Q: What does DFT (r2SCAN) give for monoclinic BaMo2TeO9?
A: The mass density is 5.41 g/cm^3, the E_hull (compound itself excluded from the hull) is 2 meV/atom and the cohesive energy (E_coh) is 5.31 eV atom⁻¹.

Task: estimate the r2SCAN+rVV10 result for Hf3GeO8 [I-42m].
Answer: mass density 9.50 g/cm^3, E_hull (compound itself excluded from the hull) 10 meV/atom and cohesive energy (E_coh) 7.28 eV atom⁻¹

Task: estimate the DFT (r2SCAN) result for VPd15Sn4 [P4/mmm].
Answer: mass density 11.20 g/cm^3, E_hull (compound itself excluded from the hull) 1 meV/atom, cohesive energy (E_coh) 4.42 eV atom⁻¹ and DOS at the Fermi level 0.21 per eV per atom

Task: estimate the DFT (r2SCAN) result for B2 RuGa [Pm-3m].
Answer: mass density 10.52 g/cm^3, E_hull (compound itself excluded from the hull) 5 meV/atom, cohesive energy (E_coh) 4.89 eV atom⁻¹ and DOS at the Fermi level 0.88 per eV per atom

Q: What does DFT (r2SCAN) give for alpha-diboron trioxide [P3121]?
A: The mass density is 2.53 g/cm^3 and the cohesive energy (E_coh) is 6.72 eV atom⁻¹.
Measurements on B2O3 (P3121) find a density of 2.56 g/cm³ (B2O3-I (hexagonal)) and a cohesive energy of 6.4718 eV per atom (hexagonal, 0 K).

Task: estimate the DFT (r2SCAN) result for TlSe-type thallium indium sulfide.
Answer: mass density 6.09 g/cm^3 and cohesive energy (E_coh) 3.28 eV atom⁻¹

Q: What does rev-vdW-DF2 give for MgSc2Te4 [C2/m]?
A: The mass density is 5.17 g/cm^3.

Q: What does DFT (r2SCAN) give for RbCu4Se3 [P4/mmm]?
A: The mass density is 5.92 g/cm^3, the E_hull (compound itself excluded from the hull) is 12 meV/atom and the DOS at the Fermi level is 0.39 per eV per atom.